crystal optics for second-harmonic generation (r2SCAN's bands, shifted to HSE06's gap) gives LiBrO₃·H₂O [#1] (wavelength: 532) a birefringence value (Δn) at λ = 532 nm of 0.113 and a min. phase-matched λ2ω of 245 nm.